{"compound": "amorphous gallium-zinc oxide (2:1 Ga:Zn)", "system": "Ga atom (neighbours O at 1.86, 1.87, 1.87 and 1.89 Å; H at 1.95 Å; nearest metal Ga at 2.72 Å; 1.95 Å from the defect) at an O vacancy holding two H (charge +1; as two H on metals; the missing O was bonded to 2 Ga and 2 Zn; nearest metals Ga at 2.2 Å, Zn at 2.4 Å, Ga at 2.4 Å, Zn at 2.6 Å and Ga at 3.6 Å)", "method": "LAK on r2SCAN geometries", "remark": "a learned potential made the glass; this form is never the stable one in HSE06", "s-like net spin within the atom's PAW radius [electrons]": -0.009, "spin-up minus spin-down p occupancy of the atom's PAW sphere [electrons]": -0.007, "d component of the site-projected spin magnetisation (PAW sphere) [electrons]": 0.014}
{"compound": "amorphous In-Ga-Zn oxide (In:Ga:Zn = 1:3:6)", "system": "Zn atom (neighbours O at 1.87, 1.88 and 1.94 Å; H at 1.66 Å; nearest metal Zn at 3.06 Å; 1.66 Å from the defect) at interstitial H (charge 0; as H on metal; nearest metals Zn at 1.7 Å, Zn at 1.7 Å, Zn at 2.8 Å, Zn at 3.0 Å and Zn at 3.1 Å)", "method": "HSE06 on r2SCAN geometries", "remark": "a learned potential made the glass; the structure isn't a minimum in HSE06; this form is never the stable one in HSE06", "s-like net spin within the atom's PAW radius [electrons]": -0.011, "spin-up minus spin-down p occupancy of the atom's PAW sphere [electrons]": 0.019, "d component of the site-projected spin magnetisation (PAW sphere) [electrons]": 0.054}
{"compound": "amorphous gallium-zinc oxide (1:2 Ga:Zn)", "system": "Zn atom (neighbours O at 1.85, 1.87 and 1.99 Å; nearest metal Zn at 3.08 Å; 4.14 Å from the defect) at an O vacancy (charge +1; the missing O was bonded to 4 Zn; nearest metals Zn at 1.8 Å, Zn at 2.2 Å, Zn at 2.2 Å, Zn at 2.5 Å and Zn at 3.3 Å)", "method": "HSE06 on r2SCAN geometries", "remark": "a learned potential made the glass; it may ionize in a larger cell; this form is never the stable one in HSE06", "s-like net spin within the atom's PAW radius [electrons]": 0.004, "spin-up minus spin-down p occupancy of the atom's PAW sphere [electrons]": 0.002, "d component of the site-projected spin magnetisation (PAW sphere) [electrons]": 0.001}
{"compound": "amorphous phase of InGaZnO4 (270 K/ps quench)", "system": "In atom (neighbours O at 2.07, 2.07, 2.18, 2.21, 2.43 and 2.43 Å; nearest metal Zn at 2.93 Å; 7.57 Å from the defect) at an O vacancy holding one H (charge 0; as H on metal; the missing O was bonded to 2 In and 2 Zn; nearest metals Zn at 1.7 Å, Zn at 1.7 Å, In at 2.7 Å, Ga at 3.0 Å and In at 3.2 Å)", "method": "HSE06 on r2SCAN geometries", "remark": "a learned potential made the glass; the structure isn't a minimum in HSE06; it may ionize in a larger cell; this form is never the stable one in HSE06", "s-like net spin within the atom's PAW radius [electrons]": 0.001, "spin-up minus spin-down p occupancy of the atom's PAW sphere [electrons]": 0.000, "d component of the site-projected spin magnetisation (PAW sphere) [electrons]": 0.000}
{"compound": "amorphous gallium-zinc oxide (5:1 Ga:Zn)", "system": "Ga atom (neighbours O at 1.82, 1.88 and 1.90 Å; H at 1.55 Å; nearest metal Ga at 2.96 Å; 1.55 Å from the defect) at an O vacancy holding one H (charge 0; as H on metal; the missing O was bonded to 3 Ga; nearest metals Ga at 1.7 Å, Ga at 1.8 Å, Ga at 2.0 Å, Ga at 3.2 Å and Ga at 3.5 Å)", "method": "LAK on r2SCAN geometries", "remark": "a learned potential made the glass; this form is never the stable one in HSE06", "s-like net spin within the atom's PAW radius [electrons]": 0.006, "spin-up minus spin-down p occupancy of the atom's PAW sphere [electrons]": 0.013, "d component of the site-projected spin magnetisation (PAW sphere) [electrons]": 0.008}
{"compound": "amorphous In-Ga-Zn oxide (In:Ga:Zn = 5:1:6)", "system": "In atom (neighbours O at 2.10, 2.13, 2.15, 2.17 and 2.20 Å; nearest metal In at 3.09 Å; 4.79 Å from the defect) at an O vacancy (charge +1; the missing O was bonded to 1 In and 3 Zn; nearest metals In at 1.6 Å, Zn at 2.0 Å, Zn at 2.2 Å, Zn at 2.6 Å and Zn at 3.0 Å)", "method": "LAK on r2SCAN geometries", "remark": "a learned potential made the glass; this form is never the stable one in HSE06", "s-like net spin within the atom's PAW radius [electrons]": 0.001, "spin-up minus spin-down p occupancy of the atom's PAW sphere [electrons]": 0.001, "d component of the site-projected spin magnetisation (PAW sphere) [electrons]": 0.001}
{"compound": "amorphous In-Ga-Zn-O (In:Ga:Zn = 1:4:1)", "system": "Ga atom (neighbours O at 1.84, 1.88, 1.99 and 2.22 Å; nearest metal Ga at 2.82 Å; 1.76 Å from the defect) at an O vacancy (charge +1; the missing O was bonded to 3 Ga; nearest metals Ga at 1.6 Å, Ga at 1.8 Å, Ga at 2.4 Å, Ga at 3.6 Å and Ga at 3.7 Å)", "method": "LAK on r2SCAN geometries", "remark": "a learned potential made the glass; this form is never the stable one in HSE06", "s-like net spin within the atom's PAW radius [electrons]": 0.040, "spin-up minus spin-down p occupancy of the atom's PAW sphere [electrons]": 0.062, "d component of the site-projected spin magnetisation (PAW sphere) [electrons]": 0.016}
{"compound": "amorphous In-Zn oxide (In:Zn = 1:2)", "system": "H atom (neighbours Zn at 1.69 Å (which has 4 O), Zn at 1.80 Å (4 O); nearest O at 2.32 and 2.52 Å) at interstitial H (charge 0; as H on metal; nearest metals Zn at 1.7 Å, Zn at 1.8 Å, Zn at 2.9 Å, In at 3.1 Å and Zn at 3.2 Å)", "method": "LAK on r2SCAN geometries", "remark": "a learned potential made the glass; this form is never the stable one in HSE06", "s-like net spin within the atom's PAW radius [electrons]": 0.128}
{"compound": "amorphous In-Ga-Zn-O (In:Ga:Zn = 3:1:1)", "system": "In atom (neighbours O at 2.08, 2.09, 2.24 and 2.37 Å; nearest metal Ga at 3.11 Å; 1.89 Å from the defect) with the most spin in its sphere at an O vacancy (charge +1; the missing O was bonded to 3 In and 1 Ga; nearest metals In at 1.9 Å, Ga at 2.0 Å, In at 2.7 Å, In at 2.7 Å and In at 3.6 Å)", "method": "DFT-r2SCAN", "remark": "a learned potential made the glass; this form is never the stable one in HSE06", "s-like net spin within the atom's PAW radius [electrons]": 0.076, "spin-up minus spin-down p occupancy of the atom's PAW sphere [electrons]": 0.066, "d component of the site-projected spin magnetisation (PAW sphere) [electrons]": 0.007}
{"compound": "amorphous In-Ga-Zn-O (In:Ga:Zn = 1:2:1)", "system": "O atom (neighbours In at 2.07 Å (which has 5 O), In at 2.09 Å (5 O), In at 2.24 Å (5 O); 3.09 Å from the defect) at an O vacancy holding two H (charge +1; as H2; the missing O was bonded to 2 In, 1 Ga and 1 Zn; nearest metals Zn at 2.3 Å, In at 2.3 Å, In at 2.5 Å, Ga at 2.5 Å and In at 3.3 Å)", "method": "DFT-r2SCAN", "remark": "a learned potential made the glass; this form is never the stable one in HSE06", "s-like net spin within the atom's PAW radius [electrons]": 0.002, "spin-up minus spin-down p occupancy of the atom's PAW sphere [electrons]": 0.041}
{"compound": "amorphous In-Ga-Zn oxide (In:Ga:Zn = 4:2:3)", "system": "In atom (neighbours O at 2.06, 2.10, 2.11, 2.17 and 2.22 Å; nearest metal In at 3.24 Å; 4.01 Å from the defect) at an O vacancy (charge +1; the missing O was bonded to 2 In and 1 Ga; nearest metals Ga at 1.7 Å, In at 2.0 Å, In at 2.1 Å, In at 3.1 Å and Ga at 3.2 Å)", "method": "HSE06 on r2SCAN geometries", "remark": "a learned potential made the glass; this form is never the stable one in HSE06", "s-like net spin within the atom's PAW radius [electrons]": 0.006, "spin-up minus spin-down p occupancy of the atom's PAW sphere [electrons]": 0.004, "d component of the site-projected spin magnetisation (PAW sphere) [electrons]": 0.001}
{"compound": "amorphous Ga2O3", "system": "O atom (neighbours Ga at 1.91 Å (which has 5 O), Ga at 1.93 Å (4 O), Ga at 1.94 Å (3 O); 2.9 Å from the defect) at an O vacancy holding one H (charge 0; as H on metal; the missing O was bonded to 3 Ga; nearest metals Ga at 1.7 Å, Ga at 2.0 Å, Ga at 2.2 Å, Ga at 3.0 Å and Ga at 3.4 Å)", "method": "HSE06 on r2SCAN geometries", "remark": "a learned potential made the glass; this form is never the stable one in HSE06", "s-like net spin within the atom's PAW radius [electrons]": 0.011, "spin-up minus spin-down p occupancy of the atom's PAW sphere [electrons]": 0.041}
{"compound": "amorphous indium-gallium oxide (3:1 In:Ga)", "system": "In atom (neighbours O at 2.11, 2.12, 2.14, 2.19 and 2.20 Å; nearest metal Ga at 2.91 Å; 2.12 Å from the defect) at an O vacancy (charge +1; the missing O was bonded to 1 In and 2 Ga; nearest metals Ga at 1.7 Å, In at 2.1 Å, Ga at 2.1 Å, Ga at 3.2 Å and In at 3.2 Å)", "method": "HSE06 on r2SCAN geometries", "remark": "a learned potential made the glass; this form is never the stable one in HSE06", "s-like net spin within the atom's PAW radius [electrons]": 0.021, "spin-up minus spin-down p occupancy of the atom's PAW sphere [electrons]": 0.031, "d component of the site-projected spin magnetisation (PAW sphere) [electrons]": 0.018}
{"compound": "amorphous In-Ga-Zn-O (In:Ga:Zn = 2:3:1)", "system": "In atom (neighbours O at 2.09, 2.12, 2.13, 2.21 and 2.48 Å; nearest metal Zn at 3.19 Å; 2.52 Å from the defect) at interstitial H (charge 0; as H on metal; nearest metals Zn at 1.8 Å, Ga at 2.2 Å, In at 2.5 Å, Ga at 3.2 Å and Ga at 3.4 Å)", "method": "DFT-r2SCAN", "remark": "a learned potential made the glass; the structure isn't a minimum in HSE06; this form is never the stable one in HSE06", "s-like net spin within the atom's PAW radius [electrons]": -0.004, "spin-up minus spin-down p occupancy of the atom's PAW sphere [electrons]": -0.005, "d component of the site-projected spin magnetisation (PAW sphere) [electrons]": 0.000}
{"compound": "amorphous In-Ga-Zn-O (In:Ga:Zn = 1:1:2)", "system": "Zn atom (neighbours O at 1.87, 1.88 and 2.06 Å; nearest metal In at 2.81 Å; 2.02 Å from the defect) at an O vacancy (charge +1; the missing O was bonded to 3 In and 1 Zn; nearest metals In at 2.0 Å, Zn at 2.0 Å, In at 2.4 Å, In at 2.8 Å and Zn at 3.7 Å)", "method": "LAK on r2SCAN geometries", "remark": "a learned potential made the glass; this form is never the stable one in HSE06", "s-like net spin within the atom's PAW radius [electrons]": 0.021, "spin-up minus spin-down p occupancy of the atom's PAW sphere [electrons]": 0.038, "d component of the site-projected spin magnetisation (PAW sphere) [electrons]": 0.015}
{"compound": "amorphous In-Ga-Zn oxide (In:Ga:Zn = 2:1:3)", "system": "Zn atom (neighbours O at 1.89, 1.95 and 1.99 Å; nearest metal In at 2.80 Å; 1.53 Å from the defect) at an O vacancy (charge +1; the missing O was bonded to 1 In and 2 Zn; nearest metals Zn at 1.5 Å, In at 2.0 Å, Zn at 2.6 Å, Zn at 3.3 Å and Zn at 3.4 Å)", "method": "HSE06 on r2SCAN geometries", "remark": "a learned potential made the glass; it may ionize in a larger cell; this form is never the stable one in HSE06", "s-like net spin within the atom's PAW radius [electrons]": 0.017, "spin-up minus spin-down p occupancy of the atom's PAW sphere [electrons]": 0.024, "d component of the site-projected spin magnetisation (PAW sphere) [electrons]": 0.016}
{"compound": "amorphous gallium-zinc oxide (1:1 Ga:Zn)", "system": "O atom (neighbours Ga at 1.91 Å (which has 4 O), Ga at 1.93 Å (4 O), Zn at 2.07 Å (4 O), Zn at 2.24 Å (4 O); 2.84 Å from the defect) at an O vacancy (charge +1; the missing O was bonded to 1 Ga and 3 Zn; nearest metals Zn at 1.6 Å, Zn at 1.7 Å, Zn at 2.4 Å, Ga at 3.1 Å and Ga at 3.3 Å)", "method": "HSE06 on r2SCAN geometries", "remark": "a learned potential made the glass; this form is never the stable one in HSE06", "s-like net spin within the atom's PAW radius [electrons]": 0.004, "spin-up minus spin-down p occupancy of the atom's PAW sphere [electrons]": 0.027}
{"compound": "amorphous In-Ga-Zn oxide (In:Ga:Zn = 5:1:3)", "system": "O atom (neighbours Zn at 1.95 Å (which has 4 O), Zn at 1.96 Å (4 O), Zn at 2.04 Å (5 O), In at 2.32 Å (5 O); 3.3 Å from the defect) at an O vacancy (charge +1; the missing O was bonded to 2 In, 1 Ga and 1 Zn; nearest metals In at 2.1 Å, Zn at 2.3 Å, In at 2.6 Å, In at 3.2 Å and Ga at 3.2 Å)", "method": "DFT-r2SCAN", "remark": "a learned potential made the glass; it may ionize in a larger cell; this form is never the stable one in HSE06", "s-like net spin within the atom's PAW radius [electrons]": 0.008, "spin-up minus spin-down p occupancy of the atom's PAW sphere [electrons]": 0.066}
{"compound": "amorphous In-Ga-Zn-O (In:Ga:Zn = 1:1:4)", "system": "O atom (neighbours Zn at 1.91 Å (which has 4 O), Zn at 1.94 Å (4 O), Zn at 1.95 Å (3 O), Zn at 2.09 Å (4 O); 3.51 Å from the defect) at an O vacancy (charge +1; the missing O was bonded to 4 Zn; nearest metals Zn at 1.9 Å, Zn at 2.1 Å, Zn at 2.3 Å, Zn at 3.1 Å and In at 3.5 Å)", "method": "HSE06 on r2SCAN geometries", "remark": "a learned potential made the glass; this form is never the stable one in HSE06", "s-like net spin within the atom's PAW radius [electrons]": 0.004, "spin-up minus spin-down p occupancy of the atom's PAW sphere [electrons]": 0.036}
{"compound": "amorphous In-Ga-Zn-O (In:Ga:Zn = 1:3:2)", "system": "Ga atom (neighbours O at 1.84, 1.85 and 1.87 Å; nearest metal Ga at 2.59 Å; 1.94 Å from the defect) with the most spin in its sphere at an O vacancy holding one H (charge 0; as H on metal; the missing O was bonded to 2 Ga and 1 Zn; nearest metals Ga at 1.6 Å, Ga at 1.9 Å, Zn at 2.2 Å, Ga at 3.2 Å and Ga at 3.3 Å)", "method": "HSE06 on r2SCAN geometries", "remark": "a learned potential made the glass; this form is never the stable one in HSE06", "s-like net spin within the atom's PAW radius [electrons]": 0.115, "spin-up minus spin-down p occupancy of the atom's PAW sphere [electrons]": 0.119, "d component of the site-projected spin magnetisation (PAW sphere) [electrons]": 0.011}
{"compound": "amorphous In-Ga-Zn-O (In:Ga:Zn = 2:1:1)", "system": "O atom (neighbours Ga at 1.85 Å (which has 3 O), Ga at 1.87 Å (4 O), In at 2.45 Å (5 O); 2.32 Å from the defect) at an O vacancy holding one H (charge 0; as H on metal; the missing O was bonded to 3 In and 1 Ga; nearest metals In at 1.8 Å, In at 2.4 Å, Ga at 2.5 Å, In at 3.5 Å and In at 3.6 Å)", "method": "DFT-r2SCAN", "remark": "a learned potential made the glass; this form is never the stable one in HSE06", "s-like net spin within the atom's PAW radius [electrons]": 0.004, "spin-up minus spin-down p occupancy of the atom's PAW sphere [electrons]": 0.076}
{"compound": "amorphous In-Ga-Zn-O (In:Ga:Zn = 4:1:1)", "system": "In atom (neighbours O at 2.04, 2.07, 2.10, 2.23 and 2.30 Å; nearest metal Ga at 3.26 Å; 2.69 Å from the defect) at interstitial H (charge 0; as H on metal; nearest metals In at 2.2 Å, In at 2.6 Å, Ga at 2.6 Å, In at 2.7 Å and In at 3.0 Å)", "method": "DFT-r2SCAN", "remark": "a learned potential made the glass; the structure isn't a minimum in HSE06; this form is never the stable one in HSE06", "s-like net spin within the atom's PAW radius [electrons]": -0.002, "spin-up minus spin-down p occupancy of the atom's PAW sphere [electrons]": -0.003, "d component of the site-projected spin magnetisation (PAW sphere) [electrons]": -0.001}